Eliashberg theory (on r2SCAN's linear response, with PBEsol's spin-orbit correction) gives Ta$_{2}$Si$_{2}$P$_{5}$ (space group R3m, rhombohedral) (spin-orbit: if heavy) a r2SCAN superconducting transition temperature from isotropic Eliashberg theory including any spin-orbit correction of 2.7 K, a r2SCAN superconducting critical temperature from the anisotropic Eliashberg equations with any spin–orbit coupling (SOC) correction applied of 3.5 K, an electron-phonon coupling strength from r²SCAN with any correction for spin-orbit interaction of 0.61, an ω$_{log}$ (r2SCAN, with any SOC correction) of 15.8 meV, a r2SCAN electronic specific heat coefficient γ, including any spin-orbit correction of 12.29 mJ/(mol K²) and a r2SCAN London penetration depth λ$_{L}$ in the clean limit, including any SOC correction of 122 nm. isotropic Eliashberg theory in r2SCAN gives NiCu3 (space group Pm-3m) a r2SCAN superconducting transition temperature from isotropic Eliashberg theory including any spin-orbit correction of 0.0 K. Eliashberg theory (on r2SCAN's linear response, with PBEsol's spin-orbit correction) gives Ta$_{2}$Hf (space group P$\bar{3}$m1, trigonal) (spin-orbit: if heavy) a r2SCAN superconducting transition temperature from isotropic Eliashberg theory including any spin-orbit correction of 12.0 K, a r2SCAN superconducting critical temperature from the anisotropic Eliashberg equations with any spin–orbit coupling (SOC) correction applied of 12.3 K, an EPC constant λ of 1.45, an ω$_{ln}$ of 9.7 meV, a r2SCAN electronic specific heat coefficient γ, including any spin-orbit correction of 23.94 mJ/(mol K²) and a r2SCAN London penetration depth λ$_{L}$ in the clean limit, including any SOC correction of 61 nm. isotropic Eliashberg theory in r2SCAN predicts that Zn$_{2}$Ni$_{4}$CoSi$_{8}$ (space group R$\bar{3}$m, rhombohedral) (spin-orbit: if heavy) has a r2SCAN superconducting transition temperature from isotropic Eliashberg theory including any spin-orbit correction of 0.6 K. isotropic Eliashberg theory in r2SCAN predicts that Mo$_{2}$Ca$_{2}$C$_{3}$ (space group C2/m, monoclinic) (spin-orbit: if heavy) has a r2SCAN superconducting transition temperature from isotropic Eliashberg theory including any spin-orbit correction of 0.8 K. isotropic Eliashberg theory in r2SCAN gives AlY$_{3}$N (space group Pm$\bar{3}$m, cubic) a r2SCAN superconducting transition temperature from isotropic Eliashberg theory including any spin-orbit correction of 0.0 K. isotropic Eliashberg theory in r2SCAN gives Nb4CoNi (space group P4/mcc) (spin-orbit: if heavy) a r2SCAN superconducting transition temperature from isotropic Eliashberg theory including any spin-orbit correction of 3.5 K. isotropic Eliashberg theory in r2SCAN gives Ti$_{5}$C$_{4}$H (space group P3m1, trigonal) a r2SCAN superconducting transition temperature from isotropic Eliashberg theory including any spin-orbit correction of 0.0 K. isotropic Eliashberg theory in r2SCAN predicts that V3BN (space group Pnma) has a r2SCAN superconducting transition temperature from isotropic Eliashberg theory including any spin-orbit correction of 1.4 K. isotropic Eliashberg theory in r2SCAN gives zirconium (space group R$\bar{3}$m, rhombohedral) (spin-orbit: if heavy) a r2SCAN superconducting transition temperature from isotropic Eliashberg theory including any spin-orbit correction of 9.9 K. isotropic Eliashberg theory in r2SCAN gives Rb2BaCu (space group P-3m1) (spin-orbit: if heavy) a r2SCAN superconducting transition temperature from isotropic Eliashberg theory including any spin-orbit correction of 0.0 K. isotropic Eliashberg theory in r2SCAN predicts that Y3CO (space group C2/m) (spin-orbit: if heavy) has a r2SCAN superconducting transition temperature from isotropic Eliashberg theory including any spin-orbit correction of 0.0 K.